Q: What does a dielectric-dependent hybrid + spin-orbit coupling give for the interface of NaSbO3 with PbTiO3 on SrTiO3(001)?
A: The hole barrier from NaSbO3 into PbTiO3 is -1.96 eV, the calculated band gap of NaSbO3 is 3.31 eV and the calculated band gap of PbTiO3 is 2.41 eV.

Task: estimate the HSE06 + spin-orbit coupling result for the interface of Ge with AlP0.4375As0.5625 on GaAs(110).
Answer: hole barrier from Ge into AlP0.4375As0.5625 1.40 eV, calculated band gap of Ge 0.711 eV and calculated band gap of AlP0.4375As0.5625 1.99 eV

Task: estimate the a dielectric-dependent hybrid + spin-orbit coupling result for the interface of NaSbO3 with Sr0.5Ba0.5TiO3 on SrTiO3(001).
Answer: hole barrier from NaSbO3 into Sr0.5Ba0.5TiO3 -1.13 eV, calculated band gap of NaSbO3 3.31 eV and calculated band gap of Sr0.5Ba0.5TiO3 3.30 eV

Task: estimate the a dielectric-dependent hybrid + spin-orbit coupling result for the interface of Na0.5K0.5SbO3 with PbTiO3 on KTaO3(001).
Answer: hole barrier from Na0.5K0.5SbO3 into PbTiO3 -1.62 eV, calculated band gap of Na0.5K0.5SbO3 1.95 eV and calculated band gap of PbTiO3 2.37 eV

Q: What does HSE06 + spin-orbit coupling give for GaN/In0.0625Al0.9375N on AlN(0001) (remark: this method failed a lab check: barrier for holes)?
A: The hole barrier from GaN into In0.0625Al0.9375N is 0.692 eV.

Q: What does a dielectric-dependent hybrid + spin-orbit coupling give for K0.5Ag0.5NbO3/NaSbO3 on NdGaO3(001)?
A: The hole barrier from K0.5Ag0.5NbO3 into NaSbO3 is 1.48 eV, the calculated band gap of K0.5Ag0.5NbO3 is 2.43 eV and the calculated band gap of NaSbO3 is 3.60 eV.

Q: What does a dielectric-dependent hybrid + spin-orbit coupling give for the interface of β-Al0.25In0.5Ga1.25O3 with β-Al0.5In0.25Ga1.25O3 on β-Ga2O3(010) (remark: this method failed a lab check: barrier for holes)?
A: The hole barrier from β-Al0.25In0.5Ga1.25O3 into β-Al0.5In0.25Ga1.25O3 is 0.0551 eV.

Task: estimate the a dielectric-dependent hybrid + spin-orbit coupling result for β-Ga2O3/β-Al0.75In0.25GaO3 on β-Ga2O3(010) (remark: this method failed a lab check: barrier for holes).
Answer: hole barrier from β-Ga2O3 into β-Al0.75In0.25GaO3 -0.0178 eV

Task: estimate the a dielectric-dependent hybrid + spin-orbit coupling result for β-Ga2O3/β-AlGaO3 on β-Al0.5In0.25Ga1.25O3(010) (remark: this method failed a lab check: barrier for holes).
Answer: hole barrier from β-Ga2O3 into β-AlGaO3 0.0227 eV

Task: estimate the a dielectric-dependent hybrid + spin-orbit coupling result for β-Al0.75In0.25GaO3/β-Al1.5In0.5O3 on β-Al0.75In0.25GaO3(010) (remark: this method failed a lab check: barrier for holes).
Answer: hole barrier from β-Al0.75In0.25GaO3 into β-Al1.5In0.5O3 0.278 eV

Q: What does HSE06 + spin-orbit coupling give for the interface of In0.125Al0.5625Ga0.3125N with Ga0.4375Al0.5625N on GaN(0001) (remark: this method failed a lab check: barrier for holes)?
A: The hole barrier from In0.125Al0.5625Ga0.3125N into Ga0.4375Al0.5625N is 0.0296 eV.

Task: estimate the HSE06 + spin-orbit coupling result for AlAs0.25Sb0.75/Hg0.25Zn0.75Te on GaSb(110).
Answer: hole barrier from AlAs0.25Sb0.75 into Hg0.25Zn0.75Te 0.0707 eV, calculated band gap of AlAs0.25Sb0.75 1.46 eV and calculated band gap of Hg0.25Zn0.75Te 1.29 eV

Task: estimate the a dielectric-dependent hybrid + spin-orbit coupling result for the interface of AgNbO3 with NaSbO3 on NdGaO3(001).
Answer: hole barrier from AgNbO3 into NaSbO3 1.82 eV, calculated band gap of AgNbO3 2.06 eV and calculated band gap of NaSbO3 3.60 eV

Task: estimate the HSE06 + spin-orbit coupling result for the interface of Ge with Al0.8125Ga0.1875As0.8125Sb0.1875 on GaAs(110).
Answer: hole barrier from Ge into Al0.8125Ga0.1875As0.8125Sb0.1875 0.750 eV, calculated band gap of Ge 0.711 eV and calculated band gap of Al0.8125Ga0.1875As0.8125Sb0.1875 1.48 eV

Task: estimate the HSE06 + spin-orbit coupling result for the interface of Ga0.875In0.125N with Ga0.75In0.25N on GaN(0001) (remark: this method failed a lab check: barrier for holes).
Answer: hole barrier from Ga0.875In0.125N into Ga0.75In0.25N -0.134 eV

Q: What does HSE06 + spin-orbit coupling give for the interface of Al0.3125In0.6875P with Zn0.75Mg0.25S0.25Se0.75 on Ge(110)?
A: The hole barrier from Al0.3125In0.6875P into Zn0.75Mg0.25S0.25Se0.75 is 0.798 eV, the calculated band gap of Al0.3125In0.6875P is 2.00 eV and the calculated band gap of Zn0.75Mg0.25S0.25Se0.75 is 2.71 eV.